Computed values

Within r²SCAN+rVV10 with HSE06 band edges, a vertical InOBr/HfSSe heterostructure of monolayers is found to have a conduction-band offset (InOBr minus HfSSe) of 0.497 eV.

a vertical SnSe2/antimonene heterostructure of monolayers was studied in r²SCAN+rVV10 with HSE06 band edges (remark: unreliable, as it has next to no gap), where its conduction-band offset (SnSe2 minus antimonene) equals -1.12 eV.

a vertical BN/CdPSe3 heterostructure of monolayers was studied in r²SCAN+rVV10 with HSE06 band edges, where its conduction-band offset (BN minus CdPSe3) equals 2.78 eV.

Within r²SCAN+rVV10 with HSE06 band edges, a vertical PtTe2/MoTeSe heterostructure of monolayers is found to have a conduction-band offset (PtTe2 minus MoTeSe) of 0.175 eV.

a vertical ZrS2/MoSe2 heterostructure of monolayers was studied in r²SCAN+rVV10 with HSE06 band edges, where its conduction-band offset (ZrS2 minus MoSe2) equals -1.13 eV.

Within r²SCAN+rVV10 with HSE06 band edges, PdS2 on WTeSe is found to have a conduction-band offset (PdS2 minus WTeSe) of -0.0662 eV.

a vertical WTeS/HfS2 heterostructure of monolayers was studied in r²SCAN+rVV10 with HSE06 band edges, where its conduction-band offset (WTeS minus HfS2) equals 0.471 eV.

Within r²SCAN+rVV10 with HSE06 band edges, a vertical PtTe2/WSeS heterostructure of monolayers is found to have a conduction-band offset (PtTe2 minus WSeS) of 0.0105 eV.

a vertical W0.25Mo0.75Se2/WSTe heterostructure of monolayers was studied in r²SCAN+rVV10 with HSE06 band edges, where its conduction-band offset (W0.25Mo0.75Se2 minus WSTe) equals -0.697 eV.

Within r²SCAN+rVV10 with HSE06 band edges, SiH on MgAl2S4 is found to have a conduction-band offset (SiH minus MgAl2S4) of 0.268 eV.

GeI2 on HgI2 was studied in r²SCAN+rVV10 with HSE06 band edges, where its conduction-band offset (GeI2 minus HgI2) equals 0.304 eV.

Within r²SCAN+rVV10 with HSE06 band edges, a vertical HfNCl/In2Se3-oct heterostructure of monolayers is found to have a conduction-band offset (HfNCl minus In2Se3-oct) of 1.29 eV.